Computed values

When the Ti_Mg–F_O complex in rock-salt magnesia (charge 0, spin 3/2, about Cs symmetry, nucleus: O with 5 Mg at 2.05 to 2.11 Å and 1 Ti at 2.23 Å, 2.23 Å from the atom with the most spin) is calculated with DFT-HSE06, the ¹⁷O HFC principal value A_ii (lowest in magnitude) is -0.76 MHz, the oxygen-17 hyperfine interaction tensor eigenvalue with the middle absolute value is -2.43 MHz, the largest-magnitude principal value of the ¹⁷O hyperfine tensor is -3.16 MHz and the core spin-polarisation contribution to A_iso(¹⁷O) is 0.44 MHz.
We ran DFT-HSE06 on the point defect As_O in cubic indium sesquioxide (charge +2, spin 1/2, about C1 symmetry, nucleus: O with 4 In at 2.12 to 2.25 Å, 2.95 Å from the atom with the most spin) (remark: this charge is never the stable one) and found that its ¹⁷O HFC principal value A_ii (lowest in magnitude) is -8.43 MHz, its oxygen-17 hyperfine interaction tensor eigenvalue with the middle absolute value is -8.66 MHz, its largest-magnitude principal value of the ¹⁷O hyperfine tensor is -35.7 MHz and its core spin-polarisation contribution to A_iso(¹⁷O) is 7.46 MHz.
When the Ga_Al–C_O complex in alpha-aluminium oxide in R-3c, No. 167 (charge +3, spin 1/2, about C1 symmetry, nucleus: O with 1 C at 1.42 Å and 3 Al at 1.95 to 2.08 Å, 1.42 Å from the atom with the most spin) is calculated with DFT-HSE06, the ¹⁷O HFC principal value A_ii (lowest in magnitude) is 3.87 MHz, the oxygen-17 hyperfine interaction tensor eigenvalue with the middle absolute value is 5.24 MHz, the largest-magnitude principal value of the ¹⁷O hyperfine tensor is -37.6 MHz and the core spin-polarisation contribution to A_iso(¹⁷O) is 9.67 MHz.
We ran DFT-HSE06 on the Vac_O–Al_Zr complex in monoclinic zirconium oxide in P2_1/c, No. 14 (charge 0, spin 1/2, on the O site with 3 Zr at a mean 2.09 Å, about C1 symmetry, nucleus: O with 1 Al at 1.85 Å and 2 Zr at 2.05 to 2.17 Å, 4.1 Å from the atom with the most spin) and found that its ¹⁷O HFC principal value A_ii (lowest in magnitude) is -6.73 MHz, its oxygen-17 hyperfine interaction tensor eigenvalue with the middle absolute value is -6.78 MHz, its largest-magnitude principal value of the ¹⁷O hyperfine tensor is -10.1 MHz and its core spin-polarisation contribution to A_iso(¹⁷O) is 0.67 MHz.
We ran DFT-HSE06 on the N_O–Ag_Zn complex in wurtzite zinc(II) oxide in P6_3mc, No. 186 (charge +1, spin 1/2, about Cs symmetry, nucleus: O with 4 Zn at 1.93 to 2.03 Å, 4.8 Å from the atom with the most spin) (remark: this charge is never the stable one; the ground state is unsure) and found that its ¹⁷O HFC principal value A_ii (lowest in magnitude) is 7.06 MHz, its oxygen-17 hyperfine interaction tensor eigenvalue with the middle absolute value is 7.12 MHz, its largest-magnitude principal value of the ¹⁷O hyperfine tensor is 20.0 MHz and its core spin-polarisation contribution to A_iso(¹⁷O) is -3.67 MHz.
When Br on O's site in monoclinic HfO2 in P21/c (charge +2, spin 1/2, on the O site with 3 Hf at a mean 2.08 Å, about C1 symmetry, nucleus: O with 4 Hf at 2.17 to 2.28 Å, 4.89 Å from the atom with the most spin) is calculated with DFT-HSE06 (remark: this charge is never the stable one), the ¹⁷O HFC principal value A_ii (lowest in magnitude) is -2.94 MHz, the oxygen-17 hyperfine interaction tensor eigenvalue with the middle absolute value is -2.98 MHz, the largest-magnitude principal value of the ¹⁷O hyperfine tensor is -15.6 MHz and the core spin-polarisation contribution to A_iso(¹⁷O) is 3.45 MHz.
We ran DFT-HSE06 on the Vac_O–S_O complex in α-quartz silicon dioxide (charge +1, spin 1/2, about C1 symmetry, nucleus: O with 2 Si at 1.61 to 1.62 Å, 3.19 Å from the atom with the most spin) (remark: this charge is never the stable one) and found that its ¹⁷O HFC principal value A_ii (lowest in magnitude) is -11.3 MHz, its oxygen-17 hyperfine interaction tensor eigenvalue with the middle absolute value is -11.4 MHz, its largest-magnitude principal value of the ¹⁷O hyperfine tensor is -16.7 MHz and its core spin-polarisation contribution to A_iso(¹⁷O) is 1.00 MHz.
We ran DFT-HSE06 on the point defect Se_O in beta-gallia (charge +3, spin 1/2, on the O site with 3 Ga at a mean 1.91 Å, about C1 symmetry, nucleus: O with 3 Ga at 1.87 to 2.00 Å, 2.57 Å from the atom with the most spin) (remark: this charge is never the stable one) and found that its ¹⁷O HFC principal value A_ii (lowest in magnitude) is -23.5 MHz, its oxygen-17 hyperfine interaction tensor eigenvalue with the middle absolute value is -24.0 MHz, its largest-magnitude principal value of the ¹⁷O hyperfine tensor is -96.0 MHz and its core spin-polarisation contribution to A_iso(¹⁷O) is 20.2 MHz.
When the Ti_Al–O_N complex in 2H-aluminium nitride (charge -1, spin 3/2, about C1 symmetry, nucleus: O with 3 Al at 1.80 to 1.91 Å and 1 Ti at 2.16 Å, part of the defect, 2.16 Å from the atom with the most spin) is calculated with DFT-HSE06, the ¹⁷O HFC principal value A_ii (lowest in magnitude) is -17.1 MHz, the oxygen-17 hyperfine interaction tensor eigenvalue with the middle absolute value is -21.8 MHz, the largest-magnitude principal value of the ¹⁷O hyperfine tensor is -25.1 MHz and the core spin-polarisation contribution to A_iso(¹⁷O) is 2.20 MHz.
We ran DFT-HSE06 on the Ge_La–Al_La complex in hexagonal lanthanum(III) oxide in P-3m1, No. 164 (charge 0, spin 1/2, about C1 symmetry, nucleus: O with 5 La at 2.46 to 2.87 Å, 2.96 Å from the atom with the most spin) (remark: this charge is never the stable one) and found that its ¹⁷O HFC principal value A_ii (lowest in magnitude) is -11.2 MHz, its oxygen-17 hyperfine interaction tensor eigenvalue with the middle absolute value is -11.3 MHz, its largest-magnitude principal value of the ¹⁷O hyperfine tensor is -33.7 MHz and its core spin-polarisation contribution to A_iso(¹⁷O) is 6.31 MHz.
We ran DFT-HSE06 on the point defect Ga_Ge in rutile germanium oxide (charge 0, spin 1/2, about Cs symmetry, nucleus: O with 2 Ge at 1.84 to 1.86 Å and 1 Ga at 1.95 Å, 2.75 Å from the atom with the most spin, mean of 2 alike) and found that its ¹⁷O HFC principal value A_ii (lowest in magnitude) is 1.19 MHz, its oxygen-17 hyperfine interaction tensor eigenvalue with the middle absolute value is 1.39 MHz, its largest-magnitude principal value of the ¹⁷O hyperfine tensor is -10.8 MHz and its core spin-polarisation contribution to A_iso(¹⁷O) is 3.11 MHz.
We ran DFT-HSE06 on Al on Zr's site next to Ti on Hf's site in HfZrO4 in Pc (polar orthorhombic phase, Hf and Zr in alternate (001) planes, charge -2, spin 1/2, about C1 symmetry, nucleus: O with 1 Ti at 2.11 Å, 2 Zr at 2.15 to 2.31 Å and 1 Hf at 2.18 Å, 2.11 Å from the atom with the most spin) and found that its ¹⁷O HFC principal value A_ii (lowest in magnitude) is -1.13 MHz, its oxygen-17 hyperfine interaction tensor eigenvalue with the middle absolute value is 4.17 MHz, its largest-magnitude principal value of the ¹⁷O hyperfine tensor is 4.99 MHz and its core spin-polarisation contribution to A_iso(¹⁷O) is 0.38 MHz.